Computed values

| Compound | Symmetry | Case | Method | Remark | Result |
|---|---|---|---|---|---|
| reduced-density amorphous InGaZnO4 (ρ = 5.24 g cm⁻³) | - | O atom (neighbours Ga at 1.84 Å (which has 4 O), Ga at 1.88 Å (4 O), In at 2.24 Å (6 O); 3.07 Å from the defect) at an O vacancy holding one H (charge -1; as H on metal; the missing O was bonded to 1 In and 2 Zn; nearest metals Zn at 1.9 Å, In at 2.4 Å, Zn at 2.8 Å, Ga at 3.2 Å and Ga at 3.4 Å) | LAK ΔSCF on r2SCAN geometries | not checked against measurements; a learned potential made the glass; metals trap two of the electrons, and in HSE06 such forms are almost never as stable as charge +1; without the cell's charged background, about 0.2 eV higher per unit of positive charge | EB(O 1s) − ⟨EB(O 1s, defect-free film)⟩ 0.37 eV |
| cubic InP | F-43m, No. 216 | Si replacing P (Si_P), charge state -1, free-carrier scattering neglected | PBEsol (partly with r2SCAN force constants) + T-matrix and Boltzmann transport | the same calculation in r2SCAN missed its lab check on dopants that give free carriers; the defect's scattering is probably a little low; the change in the bonds probably reaches beyond the atoms calculated | critical defect concentration for a 10% drop in κL at 300 K 2.8e+19 cm⁻³; critical defect concentration for a 50% drop in κL at 300 K 4.9e+20 cm⁻³ |
| amorphous indium gallium zinc oxide with an atomic ratio of In:Ga:Zn = 4:2:3 | - | Zn atom (bonded to 4 O; 2.73 Å from the defect) at an O vacancy holding two H (charge 0; as two H on metals; the missing O was bonded to 3 In; nearest metals In at 1.9 Å, In at 2.2 Å, In at 2.3 Å, Zn at 2.9 Å and Zn at 3.2 Å) | LAK on r2SCAN geometries | such values missed their lab check; a learned potential made the glass | ⁶⁷Zn NMR quadrupolar coupling parameter C_Q -15.4 MHz |
| Al3Li | Pm-3m, No. 221 | Li–vacancy pair on the Al sublattice | r2SCAN | not checked against measurements | volume of migration 2.6 Å³; Vineyard prefactor 25 THz; magnitude of the unstable-mode frequency at the saddle point 3.3 THz |
| B2* dissociation into 2 B* on the Al/Sc-terminated Al3Sc(111) surface | - | - | r2SCAN+rVV10//rev-vdW-DF2 | the same calculation in rev-vdW-DF2 missed its lab check; the surface itself rearranges; an adsorbed atom has sunk below the surface; the saddle has no imaginary mode on a rigid slab | transition-state energy relative to the adsorbed reactant 2.92 eV |
| gaseous Ti(CH3)2Cp2 | - | - | ωB97X-D3(BJ) | - | magnitude of the dipole moment 1.65 D |
| monoclinic HfO2 | P21/c, No. 14 | Ru replacing Hf (Ru_Hf), net spin moment: 3 μB for charge +1, 2 μB for charge 0 | DD-r2SCAN | such values missed their lab check | luminescence band width at 0 K for capture of an electron by the defect with charge +1 0.52 eV |
| monoclinic ZrO2 | - | Cr interstitial (Cr_i) | HSE06 | a lower state may be missing; this method missed its lab check on levels | ZPL (e⁻ capture at q = +3) 3.02 eV; reorganization energy for electron capture by the q = +3 defect 1.56 eV; mean phonon energy Eph for capture of an electron by the +3 charge state 55 meV; Huang–Rhys factor (lower bound) for electron capture in the +3 charge state 28.3; classical electron capture barrier for charge state +3 0.34 eV; luminescence band maximum for radiative capture of an electron by the defect with charge +3 1.46 eV |
| Al(111) with 0.9 H/nm² on the terrace | - | etch step *Al + *H → AlH(g) (the Al is an adatom, and takes H from the terrace), 1.10 nm² surface cell | r2SCAN+rVV10 | the saddle may be that of another motion | zero-point energy correction to the barrier height -0.02 eV |
| CH3CC adsorbate on the Al/Ni-terminated NiAl(110) facet | - | - | r2SCAN+rVV10//rev-vdW-DF2 | the same calculation in rev-vdW-DF2 missed its lab check | ΔE_form (ref. CH4(g) and H2(g)) 3.80 eV |
| hcp Ru(0001) with a flat, clean surface | - | primitive in-plane cell | PBEsol + Boltzmann transport | the same calculation in r2SCAN missed its lab check | complement of the specularity parameter, 1 - p (0 for specular scattering) 0.033; slope of film resistivity versus inverse thickness per surface, thick-film limit 0.24 μΩ cm nm; surface diffuseness 1 − p of the unrelaxed structure (0 = fully specular) 0.034; dρ/d(1/t) per surface in the thick-film limit for specularity parameter p = 0 7.19 μΩ cm nm |
| [VO(OH)2(H2O)2] in water | - | trigonal bipyramidal, doublet | B3LYP-D4/C-PCM with no outer waters | - | highest harmonic frequency 3812 cm⁻¹ |
| an O vacancy in amorphous In-Ga-Zn oxide (In:Ga:Zn = 1:1:2) | - | 162-atom sample no. 7 | HSE06 | a learned potential made the glass; not checked against measurements; corrected for the glass's own relaxation | activation energy for long-range migration out of the deepest trap site, charge +2 1.49 eV |
| MoF4* on Si-terminated Mo5Si3(110) | - | - | detailed balance with unit sticking on r2SCAN+rVV10//rev-vdW-DF2 | the same calculation in rev-vdW-DF2 missed its lab check on binding energies | log10 of the desorption rate constant in s⁻¹ at 200 °C -6.9; log10 of the desorption rate constant in s⁻¹ at 300 °C -2.4; log10 of the desorption rate constant in s⁻¹ at 400 °C 0.8 |
| bare TiSi2(001) in the C54 phase | - | reaction [C6H6N]* + MoO2Cl2 → Cl* + [C6H6N]MoO2Cl* at a full inhibitor layer of aniline (bound by aniline → C6H6N* + H*; 4.5 per nm²), 1.57 nm² supercell | rev-vdW-DF2//r2SCAN+rVV10 | not checked against measurements; the slab has a lower form | energy change of reaction from isolated reactants to adsorbed products -1.45 eV; overall energy change of reaction from isolated reactants to isolated products 1.27 eV |
| fragmentation of a free AgO molecule into Ag⁺ + O⁻ by inelastic electron scattering | - | - | ωB97M-V//ωB97X-D3(BJ) | not checked against measurements | thermochemical reaction threshold ΔE(0 K) 7.90 eV |
| breakdown of CH3C(CH2)NC(CH2)N already adsorbed on Ni/Si-terminated NiSi(111) into CH3CCH2* and CH2C(N)N* | - | - | RPBE//rev-vdW-DF2 | - | transition-state energy relative to the adsorbed reactant 1.30 eV |
| wurtzite GaN | P63mc, No. 186 | B replacing Ga (B_Ga), charge +1, spin 1/2, about C3v symmetry, nucleus: B with 3 N at 1.53 Å, part of the defect, 2.75 Å from the atom with the most spin | HSE06 | in a test radical the isotropic part was over 25% off the all-electron value | boron-11 hyperfine tensor eigenvalue closest to zero -0.97 MHz; middle ¹¹B hyperfine tensor eigenvalue (ordered by magnitude) -0.97 MHz; largest-magnitude principal value of A(¹¹B) 1.04 MHz; core-polarization contribution to the ¹¹B isotropic hyperfine coupling constant 0.92 MHz |
| W_Rh in RhSi(011) (structure type MnP, Si termination, depth 3.3 Å) | - | lattice parameters b < a < c | r2SCAN+rVV10 on rescaled rev-vdW-DF2 geometries | the same calculation in rev-vdW-DF2 missed its lab check on pure metals | W-for-Rh substitution energy vs. solid tungsten and rhodium 2.61 eV |
| one gallium atom incorporated on the aluminum sublattice of CoAl at 4.1 Å below the Al/Co-terminated (110) face | - | - | r2SCAN+rVV10 on rescaled rev-vdW-DF2 geometries | the same calculation in rev-vdW-DF2 missed its lab check on pure metals; the slab may have a lower magnetic state | substitution energy E_sub with GaH3 gas minus 3/2 H2 as the Ga reservoir and solid Al as the Al reservoir -0.88 eV |
| B2H6/β-Ga2O3(010) (clean surface) | - | undissociated, 0.73 molecules/nm² | r2SCAN+rVV10 | the surface is metastable, as it has a lower form; at best metastable, as a reacted form is lower in r2SCAN+rVV10 | Bader charge on the adsorbate (net, positive for electron loss) 0.08 e; vacuum level shift upon adsorption -0.52 eV |
| argutite (GeO2) | - | As replacing Ge next to an O monovacancy (As_Ge–V_O), energetically preferred configuration in each charge state | HSE06 | not checked against measurements | relaxation volume of the defect with charge +1, electron chemical potential at the VBM 4.1 Å³; relaxation volume (charge state +1, electron reservoir at the CBM) 12.6 Å³; dΔE_f/dε for (001) in-plane biaxial strain (positive in tension), q = +1, εF = 0 at the VBM -119 meV/%; ∂E_form/∂ε for [100] uniaxial loading with free lateral relaxation, tensile strain positive, charge +1, Fermi energy at the VBM -33 meV/% |
| amorphous indium gallium zinc oxide with an atomic ratio of In:Ga:Zn = 1:3:2 | - | O atom (bonded to 1 In, 1 Ga and 1 Zn; 3.07 Å from the defect) at an O vacancy holding one H (charge -1; as H on metal; the missing O was bonded to 1 In and 2 Ga; nearest metals Ga at 1.5 Å, Ga at 1.7 Å, In at 2.7 Å, Zn at 3.1 Å and In at 3.5 Å) | HSE06 on r2SCAN geometries | such values missed their lab check; a learned potential made the glass; metals trap two of the electrons, and in HSE06 such forms are almost never as stable as charge +1 | oxygen-17 quadrupolar coupling C_Q 5.43 MHz |
| a-HfO2/a-SiO2 between TiN(001) electrodes with 1.7 extra O atoms per nm² | - | O atom (bonded to 2 Hf at 1.97 Å with an angle of 157°; 3.2 Å from the defect's centre; 4.5 Å into the amorphous HfO2 from the electrode's outer plane) at Al on Hf's site (2.4 Å into the amorphous HfO2 from the electrode's outer plane) in a stack | r2SCAN ΔSCF | atoms' shifts narrowly missed their lab check; one small model of the interface; includes a wider rearrangement of the stack; the shift's zero is unsure by a few tenths of an eV | O 1s binding energy minus its average over sites 3 to 5.5 Å from the metal in amorphous HfO2 without the defect -1.14 eV |
| amorphous form of In2O3 | - | O atom (bonded to 3 In; to 4 In without the defect; 2.78 Å from the defect) at an O vacancy holding two H (charge +2; as one H on metal and a hydroxyl; the missing O was bonded to 4 In; nearest metals In at 1.9 Å, In at 2.2 Å, In at 2.3 Å, In at 2.5 Å and In at 3.7 Å) | r2SCAN | such values missed their lab check; a learned potential made the glass; the sign means little, as η is near 1 | oxygen-17 quadrupolar coupling C_Q -3.79 MHz; η (EFG) 0.93 |
| GaAs (F-43m) with Zn on 1.56% of the Ga sites (3.4×10²⁰ cm⁻³) | - | periodic array of neutral dopants, at the undoped r2SCAN lattice, no spin-orbit coupling | LAK on r2SCAN geometries | the same calculation in HSE06 missed its lab check | Moss–Burstein shift from rigid-band doping of the pure host to the same hole concentration 0.281 eV; optical hole mass with EF shifted rigidly in the undoped host bands to give the same hole count 0.410 mₑ; unscreened plasma energy Ep for an equal density of holes in the frozen band structure of the undoped crystal 1.07 eV |
| 3-layer stack of MoSi2N4 in AbBcBbA CaAbAaC AcCbCcA stacking | - | stacking listed bottom to top, anions in uppercase | optB86b-vdW | not checked against measurements | distance between neighboring atomic planes at the interface of layers 1 and 2 from the bottom 2.987 Å; distance between neighboring atomic planes at the interface of layers 2 and 3 from the bottom 2.887 Å |
| CH3F adsorbed at the (011) face of IrSi with Si termination (axis convention b < a < c) | - | - | rev-vdW-DF2 | this method missed its lab check on binding energies | G_ads (harmonic), 10 Pa, 200 °C 0.70 eV; G_ads (harmonic), 10 Pa, 300 °C 0.90 eV; G_ads (harmonic), 10 Pa, 400 °C 1.10 eV |
| aqueous conversion of [Hf(C2H3O2)(OH)3(H2O)3] (capped octahedral, singlet, ligand bound by 1 carboxyl O) to [Hf(C2H3O2)(OH)3(H2O)2] (octahedral, singlet, ligand bound by 1 carboxyl O) | - | balanced by liquid water; ligand, in any protonation state: acetate | ωB97M-V/SMD//B3LYP-D4 with 12 explicit outer waters and a learned potential's vibrations | not checked against measurements; unsure by about 10 kJ/mol | standard Gibbs free energy change at 25 °C 11.0 kJ/mol |
| the gas-phase reaction InCl2(NMe2) → InHCl2 + MeN=CH2 | - | - | r2SCAN-D4//PBE0-D3(BJ) | not checked against measurements | single-step enthalpy barrier at 298 K 148.6 kJ/mol |
| (2×1) Si(100) with I on every dimer atom, one each | - | etch step (*Si)2(*SiI)SiI + I2(g) → (*Si)2SiI2 + *SiI2 (I2 breaking the Si-Si dimer bond), 1.18 nm² surface cell | r2SCAN+rVV10 | not checked against measurements; a ligand bridges two atoms, which the equation doesn't show; includes the strain of a crowded layer; other bonds change too | ΔE from the separated reactants to the product 2.24 eV |
| amorphous Al2O3 with 7.2×10¹⁴ OH/cm² | - | reaction C4H10O3P* + H* → C4H10 + HO3P* at a full inhibitor layer of butylphosphonic acid (bound by BuPO3H2 + OH* → PC4H10O3* + H2O; 5.4 per nm²), 1.11 nm² supercell | rev-vdW-DF2//r2SCAN+rVV10 | r2SCAN+rVV10 missed its lab check on layers' densities and losses; one patch of a glass that a learned potential made; other bonds change too; the slab has a lower form | reaction energy ΔE, products in the adsorbed state -1.11 eV; energy of reaction to the separated products -1.01 eV; E_des of the gaseous product 0.10 eV |